Relaxed structures from a DFT study of Al on Cd's site at the perfect screw dislocation in CdTe (F-43m)

They can include metastable forms and reference structures, such as a clean host or a free molecule. Learned potentials proposed many of the starting structures, and made any amorphous part.

The defect in the dipole's cell (AlCd287Te288), relaxed in r2SCAN:
576
Lattice="24.4714 -22.6404 2.3182 23.7863 22.6404 -2.3204 0 0 18.5481" pbc="T T T"
Cd 33.034 11.839 -0.913
Cd 30.345 8.063 -0.8
Cd 16.944 11.718 -0.822
Te 16.917 14.552 -0.767
Te 27.672 7.106 -0.661
Te 30.352 10.899 -0.729
Cd 22.298 7.979 -0.648
Te 22.303 10.818 -0.649
Cd 24.973 11.787 -0.622
Te 24.959 14.622 -0.47
Cd 19.59 15.511 -0.526
Cd 27.63 15.59 -0.525
Te 19.554 18.334 -0.203
Te 27.572 18.42 -0.24
Cd 22.213 19.319 -0.156
Te 2.277 -0.473 0.223
Cd 30.57 -3.238 0.336
Cd 45.149 0.422 0.319
Cd 4.936 0.503 0.28
Te 42.487 -0.566 0.446
Cd 14.452 -3.313 0.485
Te 10.3 -0.444 0.51
Te 36.091 -4.146 0.633
Te 4.896 3.331 0.55
Cd 39.754 4.182 0.771
Cd 7.561 4.279 0.754
Te 7.563 7.117 0.813
Cd 36.031 -6.962 0.929
Cd 37.071 0.387 0.873
Te 37.077 3.227 1.008
Te 39.734 7.022 0.967
Cd 10.246 8.012 1.094
Cd 34.378 8.026 1.225
Cd 12.913 11.815 1.151
Te 12.943 3.243 1.298
Cd 11.917 -6.97 1.404
Cd 12.921 0.403 1.409
Te 15.599 7.033 1.353
Te 34.37 10.867 1.381
Cd 15.622 4.187 1.539
Cd 31.703 4.265 1.522
Te 31.698 7.103 1.493
Te 18.28 10.793 1.511
Te 9.245 -7.96 1.605
Cd 18.282 7.954 1.56
Cd 28.996 11.831 1.601
Te 11.93 -4.134 1.724
Te 20.984 3.254 1.74
Te 23.649 7.061 1.677
Cd 26.318 8.029 1.659
Te 26.323 10.866 1.691
Cd 20.955 11.746 1.667
Te 34.44 -0.456 1.771
Te 29.03 3.332 1.752
Cd 23.65 4.225 1.798
Te 20.934 14.58 1.794
Te 28.986 14.666 1.777
Cd 38.599 -3.307 1.903
Te 18.349 -0.562 1.863
Cd 23.604 15.55 1.858
Cd 6.451 -3.241 1.975
Cd 21.008 0.42 1.987
Cd 29.061 0.507 2.009
Te 26.406 -0.476 2.076
Te 23.551 18.377 2.148
Cd 26.215 19.354 2.106
Te 23.89 -4.266 2.494
Cd 18.519 -3.348 2.525
Cd 26.548 -3.288 2.519
Te 46.52 -0.512 2.608
Te 6.282 -0.45 2.582
Cd 0.925 0.466 2.562
Te 31.945 -4.196 2.688
Cd 23.998 -18.419 2.831
Cd 23.964 -7.094 2.782
Te 15.868 -4.302 2.811
Cd 34.583 -3.175 2.784
Cd 41.098 0.367 2.812
Cd 8.929 0.526 2.833
Te 21.33 -19.388 2.895
Te 21.298 -8.059 2.858
Te 29.342 -7.983 2.869
Te 23.992 -15.583 2.963
Cd 26.66 -14.62 2.978
Te 26.666 -11.781 2.955
Cd 21.298 -10.894 2.982
Cd 29.334 -10.821 3.043
Cd 32.012 -7.03 3.027
Cd 18.625 -14.681 3.084
Te 18.627 -11.844 3.146
Cd 15.924 -7.123 3.11
Te 38.447 -0.644 3.093
Te 41.09 3.212 3.064
Te 8.918 3.352 3.084
Te 34.715 -11.781 3.271
Te 37.382 -7.983 3.276
Cd 38.398 8.003 3.308
Cd 35.728 4.218 3.353
Te 11.591 7.054 3.434
Cd 13.257 -10.821 3.499
Te 35.722 7.059 3.518
Te 14.248 10.85 3.502
Cd 11.592 4.208 3.583
Cd 14.264 8.003 3.65
Te 13.255 -7.98 3.677
Cd 33.035 11.841 3.721
Te 33.05 3.358 3.845
Cd 30.347 8.064 3.814
Cd 16.934 11.738 3.817
Cd 40.054 -7.127 3.865
Te 14.309 -0.656 3.852
Te 16.954 3.217 3.887
Te 19.625 7.018 3.893
Te 30.353 10.9 3.899
Te 16.92 14.574 3.882
Cd 7.881 -7.031 3.95
Cd 19.626 4.177 4.041
Te 27.675 7.104 3.97
Cd 22.297 7.981 3.991
Te 22.299 10.819 3.988
Cd 24.971 11.787 4.016
Cd 16.951 0.366 4.135
Cd 33.051 0.537 4.066
Te 25.009 3.297 4.123
Cd 27.673 4.27 4.063
Cd 19.593 15.518 4.117
Cd 27.624 15.588 4.115
Te 40.025 -4.31 4.187
Cd 10.462 -3.184 4.171
Te 24.951 14.622 4.169
Te 7.816 -4.191 4.256
Te 22.382 -0.513 4.331
Te 30.408 -0.446 4.348
Cd 42.68 -3.343 4.443
Cd 25.039 0.468 4.368
Te 19.537 18.342 4.435
Te 27.574 18.419 4.398
Cd 22.199 19.322 4.483
Cd 22.522 -3.323 4.785
Te 19.871 -4.303 4.858
Te 27.909 -4.225 4.865
Te 2.277 -0.473 4.862
Cd 4.935 0.504 4.918
Cd 30.565 -3.233 4.956
Cd 45.161 0.427 4.955
Te 25.353 -19.345 5.138
Te 25.309 -8.023 5.119
Cd 14.456 -3.311 5.123
Te 42.499 -0.558 5.081
Te 10.3 -0.443 5.148
Cd 19.974 -18.46 5.233
Cd 28.019 -18.378 5.19
Cd 19.948 -7.127 5.176
Cd 27.972 -7.053 5.166
Te 36.092 -4.143 5.202
Te 4.896 3.332 5.188
Te 28.015 -15.541 5.298
Cd 22.64 -14.661 5.288
Te 22.645 -11.822 5.3
Cd 25.313 -10.859 5.268
Te 19.969 -15.622 5.39
Cd 30.685 -14.588 5.436
Te 30.694 -11.747 5.372
Te 17.28 -8.067 5.419
Te 33.387 -7.964 5.365
Cd 39.761 4.194 5.408
Cd 7.561 4.283 5.391
Te 7.564 7.12 5.448
Cd 17.28 -10.901 5.475
Cd 37.05 0.43 5.516
Cd 33.369 -10.809 5.559
Cd 36.058 -6.975 5.575
Te 37.075 3.261 5.645
Te 39.736 7.033 5.604
Cd 10.247 8.016 5.725
Te 14.599 -11.799 5.789
Cd 12.908 11.832 5.79
Te 12.944 3.247 5.934
Cd 34.383 8.037 5.86
Cd 11.919 -6.969 6.038
Cd 12.921 0.407 6.046
Te 15.598 7.041 5.997
Te 34.373 10.876 6.017
Te 31.692 7.149 6.128
Te 18.276 10.803 6.148
Te 9.247 -7.958 6.24
Cd 15.622 4.193 6.178
Cd 31.675 4.323 6.151
Cd 18.281 7.962 6.197
Cd 29.003 11.822 6.237
Te 23.655 7.058 6.311
Cd 26.326 8.026 6.293
Te 26.328 10.862 6.324
Cd 20.953 11.749 6.305
Te 11.933 -4.133 6.36
Te 34.423 -0.426 6.399
Te 20.991 3.253 6.374
Te 29.022 3.343 6.386
Cd 23.658 4.222 6.435
Te 20.924 14.584 6.441
Te 28.989 14.659 6.41
Cd 38.599 -3.316 6.496
Te 18.354 -0.562 6.498
Cd 23.597 15.549 6.499
Cd 6.452 -3.241 6.612
Cd 21.013 0.419 6.623
Cd 29.041 0.518 6.636
Te 26.391 -0.469 6.711
Cd 26.214 19.355 6.741
Te 23.55 18.377 6.78
Te 23.864 -4.271 7.126
Cd 26.509 -3.281 7.13
Cd 18.526 -3.348 7.165
Te 46.519 -0.509 7.25
Te 6.282 -0.448 7.22
Cd 0.925 0.467 7.202
Te 31.934 -4.186 7.321
Cd 34.573 -3.165 7.321
Cd 23.964 -7.097 7.434
Te 15.873 -4.299 7.449
Cd 41.112 0.379 7.44
Te 21.335 -19.383 7.532
Cd 24.003 -18.416 7.468
Te 21.297 -8.059 7.501
Te 29.337 -7.981 7.508
Cd 8.93 0.53 7.47
Te 23.995 -15.581 7.601
Cd 26.664 -14.618 7.613
Te 26.668 -11.779 7.593
Cd 21.299 -10.893 7.622
Cd 32.003 -7.024 7.636
Cd 18.628 -14.675 7.722
Cd 29.337 -10.821 7.673
Cd 15.927 -7.12 7.745
Te 38.458 -0.642 7.694
Te 41.093 3.221 7.701
Te 8.919 3.357 7.722
Te 18.628 -11.839 7.785
Te 34.716 -11.777 7.895
Cd 38.402 8.013 7.946
Te 37.369 -7.961 7.98
Cd 35.73 4.241 7.994
Cd 13.26 -10.814 8.135
Te 11.592 7.061 8.069
Cd 11.594 4.213 8.218
Te 35.723 7.078 8.158
Te 14.241 10.873 8.151
Te 13.258 -7.975 8.314
Cd 14.261 8.019 8.29
Cd 33.038 11.841 8.362
Cd 40.05 -7.109 8.508
Te 14.309 -0.657 8.488
Te 16.959 3.21 8.517
Te 33.034 3.427 8.468
Te 19.63 7.016 8.522
Cd 30.35 8.064 8.473
Te 30.355 10.9 8.544
Cd 16.937 11.741 8.458
Te 16.887 14.579 8.539
Cd 7.882 -7.032 8.586
Cd 33.007 0.623 8.647
Te 27.677 7.106 8.611
Cd 22.302 7.979 8.624
Te 22.306 10.817 8.619
Cd 24.978 11.785 8.649
Cd 19.629 4.174 8.674
Cd 27.678 4.273 8.707
Cd 27.631 15.587 8.747
Te 39.989 -4.29 8.828
Cd 10.464 -3.185 8.807
Cd 16.953 0.36 8.77
Te 25.014 3.298 8.765
Te 24.959 14.62 8.8
Cd 19.57 15.521 8.76
Te 7.817 -4.192 8.893
Te 22.384 -0.511 8.972
Te 30.395 -0.433 8.973
Cd 25.041 0.469 9.015
Te 27.574 18.417 9.033
Cd 42.655 -3.339 9.079
Te 19.54 18.345 9.059
Cd 22.202 19.323 9.114
Cd 22.533 -3.32 9.436
Te 19.878 -4.298 9.5
Te 27.837 -4.242 9.487
Cd 30.455 -3.231 9.529
Te 2.277 -0.472 9.5
Cd 45.152 0.427 9.595
Cd 4.935 0.506 9.555
Te 42.486 -0.554 9.722
Te 25.354 -19.343 9.777
Cd 28.02 -18.376 9.827
Te 25.326 -8.022 9.767
Cd 19.945 -7.122 9.814
Cd 28 -7.067 9.826
Te 36.096 -4.115 9.808
Cd 14.457 -3.311 9.76
Te 10.3 -0.444 9.783
Te 4.897 3.335 9.825
Cd 19.979 -18.455 9.869
Te 28.015 -15.539 9.935
Cd 22.645 -14.658 9.926
Te 22.651 -11.82 9.939
Cd 25.319 -10.858 9.908
Te 19.974 -15.617 10.027
Te 30.691 -11.746 10.009
Te 33.38 -7.978 9.987
Cd 39.764 4.205 10.046
Cd 7.561 4.285 10.029
Cd 30.686 -14.589 10.071
Cd 17.282 -10.897 10.114
Te 17.279 -8.063 10.057
Cd 37.13 0.436 10.102
Te 7.564 7.125 10.086
Cd 33.371 -10.831 10.184
Cd 36.005 -6.936 10.243
Te 39.739 7.04 10.242
Te 37.08 3.267 10.277
Te 14.6 -11.79 10.427
Cd 10.249 8.008 10.364
Cd 34.383 8.033 10.507
Cd 12.909 11.793 10.463
Te 12.944 3.245 10.569
Te 15.607 7.026 10.619
Cd 11.92 -6.969 10.676
Cd 12.921 0.405 10.682
Te 34.372 10.873 10.659
Cd 15.626 4.179 10.809
Cd 31.693 4.296 10.835
Te 31.696 7.129 10.783
Cd 18.288 7.951 10.828
Te 18.291 10.792 10.773
Te 9.247 -7.959 10.878
Te 23.654 7.059 10.948
Cd 26.325 8.027 10.933
Cd 20.966 11.748 10.937
Cd 29.001 11.826 10.877
Te 11.933 -4.133 10.997
Te 34.413 -0.202 10.99
Te 20.99 3.253 11.011
Te 29.027 3.345 11.033
Te 26.328 10.863 10.962
Te 28.99 14.662 11.048
Te 18.353 -0.562 11.136
Cd 23.656 4.223 11.072
Te 20.938 14.582 11.063
Cd 23.609 15.551 11.128
Cd 38.591 -3.275 11.158
Cd 6.452 -3.242 11.248
Cd 34.134 -2.936 11.315
Cd 21.012 0.419 11.263
Cd 29.049 0.523 11.278
Te 26.401 -0.469 11.356
Te 23.55 18.378 11.414
Cd 26.214 19.354 11.375
Te 23.884 -4.262 11.776
Cd 18.524 -3.348 11.803
Cd 26.538 -3.277 11.809
Cd 0.924 0.472 11.838
Te 31.784 -4.209 11.925
Te 6.281 -0.451 11.856
Te 46.519 -0.508 11.885
Cd 24.004 -18.414 12.107
Te 21.296 -8.055 12.137
Cd 23.96 -7.089 12.067
Te 15.872 -4.3 12.087
Cd 41.086 0.367 12.084
Cd 8.929 0.525 12.106
Te 21.335 -19.382 12.17
Te 24.001 -15.577 12.239
Te 26.682 -11.772 12.233
Te 29.392 -7.97 12.171
Cd 26.67 -14.613 12.253
Cd 21.302 -10.889 12.259
Cd 29.35 -10.813 12.318
Cd 32.083 -7.037 12.285
Te 38.422 -0.633 12.35
Te 41.086 3.213 12.337
Cd 18.633 -14.672 12.36
Te 18.63 -11.836 12.422
Cd 15.925 -7.121 12.384
Te 8.917 3.351 12.357
Te 34.714 -11.778 12.532
Cd 35.735 4.213 12.646
Cd 38.398 8.002 12.587
Te 37.32 -7.95 12.719
Te 11.591 7.05 12.707
Cd 13.259 -10.816 12.776
Te 35.723 7.054 12.798
Te 14.275 10.816 12.773
Cd 11.592 4.202 12.855
Cd 14.272 7.965 12.922
Te 13.256 -7.976 12.953
Cd 33.035 11.841 13.001
Te 14.308 -0.658 13.125
Te 33.053 3.36 13.145
Cd 30.347 8.065 13.113
Cd 16.962 11.715 13.089
Te 16.941 14.554 13.149
Cd 40.062 -7.078 13.176
Cd 7.883 -7.032 13.223
Te 16.956 3.21 13.156
Te 19.63 7.013 13.16
Te 30.353 10.901 13.183
Cd 19.627 4.172 13.311
Te 27.675 7.105 13.251
Cd 22.301 7.978 13.261
Te 22.306 10.817 13.257
Cd 24.978 11.787 13.287
Cd 10.464 -3.186 13.444
Cd 16.951 0.359 13.407
Cd 33.036 0.541 13.424
Te 25.01 3.299 13.403
Cd 27.674 4.272 13.352
Te 24.959 14.621 13.436
Cd 19.614 15.521 13.392
Cd 27.631 15.588 13.385
Te 40.016 -4.274 13.458
Te 7.817 -4.192 13.529
Te 22.385 -0.51 13.61
Te 30.395 -0.429 13.63
Cd 42.68 -3.331 13.709
Cd 25.043 0.471 13.656
Te 19.544 18.343 13.697
Te 27.574 18.419 13.669
Cd 22.206 19.322 13.752
Te 19.876 -4.299 14.138
Te 27.912 -4.217 14.15
Cd 22.529 -3.319 14.075
Te 2.276 -0.473 14.135
Cd 45.15 0.428 14.23
Cd 4.934 0.504 14.191
Cd 30.555 -3.192 14.282
Te 25.359 -19.338 14.414
Te 25.324 -8.016 14.395
Cd 14.455 -3.312 14.398
Te 42.485 -0.553 14.356
Te 10.299 -0.445 14.421
Cd 19.972 -18.459 14.506
Cd 28.025 -18.365 14.465
Cd 25.32 -10.853 14.542
Cd 19.943 -7.123 14.452
Cd 27.986 -7.045 14.45
Te 4.894 3.332 14.461
Te 28.031 -15.525 14.573
Cd 22.643 -14.657 14.563
Te 22.653 -11.818 14.575
Te 30.731 -11.713 14.65
Te 19.973 -15.62 14.665
Cd 30.702 -14.562 14.71
Te 17.277 -8.067 14.695
Te 33.563 -7.922 14.674
Te 36.152 -4.443 14.662
Cd 39.756 4.177 14.688
Cd 7.559 4.28 14.664
Te 7.559 7.119 14.723
Cd 17.279 -10.901 14.752
Cd 33.423 -10.822 14.845
Cd 37.057 0.386 14.826
Al 36.104 -7.046 14.903
Te 37.075 3.221 14.928
Te 39.733 7.017 14.88
Cd 10.247 7.989 15.007
Cd 12.902 11.757 15.042
Te 14.598 -11.799 15.066
Cd 34.382 8.027 15.141
Te 12.943 3.242 15.208
Cd 11.918 -6.969 15.315
Cd 12.92 0.402 15.319
Te 15.607 7.019 15.268
Te 34.371 10.867 15.294
Te 31.695 7.125 15.419
Te 18.292 10.785 15.42
Te 9.246 -7.959 15.516
Cd 15.625 4.174 15.452
Cd 31.691 4.296 15.473
Cd 18.289 7.945 15.468
Cd 28.998 11.827 15.515
Te 11.932 -4.133 15.635
Te 20.987 3.253 15.649
Te 23.651 7.059 15.587
Cd 26.321 8.028 15.571
Te 26.325 10.865 15.601
Cd 20.965 11.744 15.576
Te 34.454 -0.572 15.653
Te 29.025 3.34 15.673
Cd 23.653 4.224 15.711
Te 20.945 14.578 15.706
Te 28.988 14.663 15.686
Te 18.351 -0.562 15.773
Cd 23.614 15.551 15.768
Cd 38.6 -3.461 15.859
Cd 6.452 -3.242 15.884
Cd 21.01 0.42 15.9
Cd 29.049 0.518 15.948
Te 26.4 -0.472 15.995
Cd 26.217 19.355 16.012
Te 23.553 18.378 16.051
Te 23.887 -4.264 16.41
Cd 18.523 -3.348 16.441
Cd 26.541 -3.282 16.442
Te 46.516 -0.51 16.52
Te 6.281 -0.45 16.492
Cd 0.921 0.466 16.474
Te 31.949 -4.192 16.6
Cd 24.002 -18.414 16.742
Cd 23.96 -7.092 16.702
Te 15.871 -4.302 16.724
Cd 34.632 -3.293 16.724
Cd 41.071 0.339 16.724
Cd 8.929 0.526 16.743
Te 21.332 -19.382 16.806
Te 21.296 -8.058 16.772
Te 29.387 -7.98 16.765
Te 23.999 -15.578 16.874
Cd 26.668 -14.615 16.887
Te 26.68 -11.774 16.865
Cd 21.298 -10.894 16.895
Cd 32.051 -7.014 16.947
Cd 18.624 -14.682 16.997
Cd 29.348 -10.82 16.954
Cd 15.923 -7.123 17.021
Te 38.438 -0.728 16.997
Te 41.082 3.19 16.978
Te 8.917 3.352 16.994
Te 18.627 -11.845 17.059
Te 37.326 -7.994 17.111
Te 34.704 -11.798 17.194
Cd 38.395 7.996 17.221
Cd 35.725 4.208 17.277
Te 11.591 7.05 17.35
Cd 13.257 -10.819 17.412
Te 35.719 7.048 17.433
Te 14.25 10.848 17.4
Cd 11.593 4.202 17.495
Te 13.255 -7.979 17.59
Cd 14.264 7.997 17.555
Te 33.06 3.301 17.748
Cd 40.079 -7.129 17.757
Te 14.307 -0.659 17.762
Te 16.956 3.209 17.798
Te 19.627 7.014 17.803
Cd 7.882 -7.031 17.861
Cd 16.95 0.358 18.046
Cd 33.093 0.466 17.959
Te 25.007 3.298 18.04
Cd 19.626 4.173 17.95
Cd 27.67 4.272 17.988
Te 40.039 -4.336 18.15
Cd 10.461 -3.184 18.082
Te 7.815 -4.192 18.167
Te 22.382 -0.512 18.247
Te 30.423 -0.454 18.26
Cd 25.04 0.469 18.293
Cd 42.695 -3.348 18.359
Cd 22.532 -3.321 18.709
Te 19.877 -4.299 18.773
Te 27.916 -4.229 18.777
Te 25.352 -19.345 19.05
Te 25.329 -8.021 19.024
Cd 19.964 -18.47 19.144
Cd 28.017 -18.378 19.102
Cd 19.942 -7.124 19.087
Cd 28.001 -7.058 19.066
Te 28.014 -15.542 19.21
Cd 22.638 -14.663 19.198
Te 22.649 -11.824 19.21
Cd 25.317 -10.857 19.176
Te 19.968 -15.629 19.3
Te 30.691 -11.751 19.289
Te 17.277 -8.07 19.331
Te 33.382 -7.978 19.285
Cd 30.684 -14.593 19.351
Cd 17.277 -10.904 19.387
Cd 33.366 -10.825 19.491
Te 14.597 -11.804 19.701
